Simulation summary

HfZr$_{2}$Ni$_{4}$Ge$_{2}$Si$_{2}$ (#71); vdW-DF-C09 (remark: doubtful: it includes the strain energy of another functional's geometry); ΔE$_{mix}$ vs. Immm Zr$_{3}$Ni$_{4}$Ge$_{2}$Si$_{2}$ and Immm Hf$_{3}$Ni$_{4}$Ge$_{2}$Si$_{2}$: 11.89 meV/atom